Calculated properties

## InGaZnO4 (P2/m), vacancy of In, Ga and Zn ordered in rows, charge -2, spin 1/2, on the In site with 6 O at a mean 2.19 Å, about Cs symmetry, nucleus: In with 6 O at 2.13 to 2.23 Å, 5.07 Å from the atom with the most spin, mean of 2 alike
PBEsol on HSE06 geometries results
remark: the isotropic part lacks core polarization
indium-115 isotropic HFC constant: -7.68 MHz
axial hyperfine parameter b for indium-115 (with A∥ = a + 2b): 0.25 MHz

## bixbyite In2O3 (Ia-3), Si on In's site next to interstitial O, charge 0, spin 1/2, on the In site with 6 O at a mean 2.19 Å, about C1 symmetry, nucleus: In with 6 O at 2.09 to 2.29 Å, 2.25 Å from the atom with the most spin
PBEsol on HSE06 geometries results
remark: this charge is never the stable one; the isotropic part lacks core polarization
indium-115 isotropic HFC constant: -71.1 MHz
axial hyperfine parameter b for indium-115 (with A∥ = a + 2b): -1.72 MHz